Calculated properties

1. hydrogen-terminated Si(111) surface, reaction SiHCl(g) + H* → SiH2Cl* (insertion in a surface bond) at a surface Si atom, 1.15 nm² cell: transition-state theory on RPBE//r2SCAN+rVV10 (remark: not checked against measurements) base-10 logarithm of the forward reaction rate (s⁻¹ per vacant site) for the gaseous reactant at 1 Torr and 400 °C 1.8, base-10 logarithm of the forward reaction rate (s⁻¹ per vacant site) for the gaseous reactant at 1 Torr and 600 °C 1.8, base-10 logarithm of the forward reaction rate (s⁻¹ per vacant site) for the gaseous reactant at 1 Torr and 800 °C 1.9, base-10 logarithm of the forward reaction rate (s⁻¹ per vacant site) for the gaseous reactant at 1 Torr and 1000 °C 1.9